free-standing (111) slab of nonpolar orthorhombic (Pbcn) ZrO₂ with 3 cation layers, bare slab, Miller indices for a 5.0 × 5.6 × 5.2 Å cell by r2SCAN+rVV10 (remark: not checked against measurements; the Pbcn crystal isn't quite a minimum; it may have no barrier to the lower form; only metastable) -> mean bond length in cation plane 1 from the higher-E_vac surface 2.060 Å, mean bond length in cation plane 2 from the higher-E_vac surface 2.102 Å, mean bond length in cation plane 3 from the higher-E_vac surface 2.086 Å
a free-standing (11-20) film of 8 cation layers cut from hexagonal (P-3m1) La2O3, indexed on a 3.9 × 3.9 × 6.1 Å cell, with 4 H2O taken up on each face per 41 Å² cell by r2SCAN+rVV10 (remark: not checked against measurements; some molecules are loosely bound and turn easily; sensitive to the arrangement of H) -> mean bond length in cation plane 1 from the higher-E_vac surface 2.448 Å, mean bond length in cation plane 2 from the higher-E_vac surface 2.443 Å, mean bond length in cation plane 3 from the higher-E_vac surface 2.446 Å, mean bond length in cation plane 4 from the higher-E_vac surface 2.451 Å, mean bond length in cation plane 5 from the higher-E_vac surface 2.452 Å, mean bond length in cation plane 6 from the higher-E_vac surface 2.445 Å
free-standing (100) slab of tetragonal (P42/nmc) Hf₀.₅Zr₀.₅O₂ with 8 cation layers, 1 HCl adsorbed on each side of the slab per 37 Å² cell, Hf and Zr on alternating planes, indexed to a 3.6 × 3.6 × 5.2 Å bulk cell by r2SCAN+rVV10 (remark: not checked against measurements) -> mean metal–ligand bond distance ⟨d⟩ in metal layer 1 numbered from the surface and averaged over the two faces 2.129 Å, mean metal–ligand bond distance ⟨d⟩ in metal layer 2 numbered from the surface and averaged over the two faces 2.162 Å, mean metal–ligand bond distance ⟨d⟩ in metal layer 3 numbered from the surface and averaged over the two faces 2.142 Å, mean metal–ligand bond distance ⟨d⟩ in metal layer 4 numbered from the surface and averaged over the two faces 2.151 Å
a free-standing (001) film of 2 cation layers cut from polar orthorhombic (Pca21) HfO2, polar axis c, with 2 H2O taken up on each face per 26 Å² cell by r2SCAN+rVV10 (remark: not checked against measurements; it may have no barrier to the lower form; only metastable) -> mean metal–ligand bond distance ⟨d⟩ in metal layer 1 numbered from the positive polar face 2.124 Å, mean metal–ligand bond distance ⟨d⟩ in metal layer 2 numbered from the positive polar face 2.185 Å
a free-standing (100) film of 8 cation layers cut from rock salt (Fm-3m) AlN, 2×2 cell, with 2 H2O taken up on each face per 32 Å² cell by r2SCAN+rVV10 (remark: not checked against measurements; it may have no barrier to the lower form; only metastable) -> mean metal–ligand bond distance ⟨d⟩ in metal layer 1 numbered from the surface and averaged over the two faces 1.864 Å, mean metal–ligand bond distance ⟨d⟩ in metal layer 2 numbered from the surface and averaged over the two faces 2.023 Å, mean metal–ligand bond distance ⟨d⟩ in metal layer 3 numbered from the surface and averaged over the two faces 2.015 Å, mean metal–ligand bond distance ⟨d⟩ in metal layer 4 numbered from the surface and averaged over the two faces 2.015 Å